First-principles data

Task: estimate the DFT-PBEsol result for a neutral missing Zn atom (next to 1 Ti, 6 Zn and 7 Zr) in orthorhombic Zr5TiZn6 (space group Cmmm) (36-atom cell, chemical potentials of the pure elements).
Answer: formation energy 1.77 eV

Q: What does hybrid DFT (HSE06) give for a neutral missing Ga atom (next to 1 N) in trigonal InGa2N2As (space group P3m1) (24-atom cell, chemical potentials of the pure elements) (remark: doubtful: it includes the strain energy of another functional's geometry)?
A: The formation energy is 1.93 eV.